Computed values

Al2VO5 (Cmcm); r2SCAN+U; electron m* (∥ a) 1.5 m_e; conduction-band effective mass along c 3.3 m_e; me*[010] 4.2 m_e
InAl4S7 (Pmn2_1, orthorhombic); hybrid DFT (HSE06); theoretical band-gap energy 1.41 eV